{"compound": "5L-MoS2 in the AbA BcB AbA CaC AcA configuration", "system": "stacking listed bottom to top, anions in uppercase", "method": "LDA", "remark": "not checked against measurements", "mean electrostatic potential at layer 2's atoms minus layer 1's (from the bottom) [mV]": -65.9, "mean electrostatic potential at layer 3's atoms minus layer 2's (from the bottom) [mV]": 80.3, "mean electrostatic potential at layer 4's atoms minus layer 3's (from the bottom) [mV]": 80.6, "mean electrostatic potential at layer 5's atoms minus layer 4's (from the bottom) [mV]": -13.6}
{"compound": "Si(100)(2×1) with Cl–Si–Si–Cl dimers after replacement of Cl by F to a coverage of 5.1 × 10¹⁴ atoms/cm²", "system": "recoil ejection of F from the surface, PKA: F with 1 F–Si bond to the surface, depth from topmost atom: 0.42 Å, direction: outward normal, cell: 1.18 nm², temperature: 0 K", "method": "r2SCAN", "length of its F-Si bond to the surface (before the kick) [Å]": 1.61, "Bader charge of the kicked F (before the kick) [e]": -0.85}
{"compound": "H interstitial in amorphous In-Ga-Zn-O (In:Ga:Zn = 2:2:1)", "system": "mean value over samples", "method": "HISS", "remark": "a learned potential made the glass; not checked against measurements; some of its traps are shallow in r2SCAN, and may ionise in a larger cell", "transition level below conduction band (+1/-1, between each charge's most stable site) [eV]": -0.25}
{"compound": "gaseous RhCp(PH3)⁻", "system": "doublet, anion of: (cyclopentadienyl)(phosphine)rhodium", "method": "ωB97X-D3(BJ)", "zero-point energy [eV]": 2.960}